DFT results

low-density amorphous InGaZnO₄ (4.75 g/cm³), Ga atom (bonded to 4 O; 3.03 Å from the defect) at an O vacancy (charge 0; the missing O was bonded to 1 In, 1 Ga and 1 Zn; nearest metals In at 1.7 Å, Ga at 1.7 Å, Zn at 2.4 Å, Ga at 3.0 Å and Zn at 3.7 Å); LAK on r2SCAN geometries (remark: such values missed their lab check; a learned potential made the glass); ⁷¹Ga QCC (C_Q) 12.8 MHz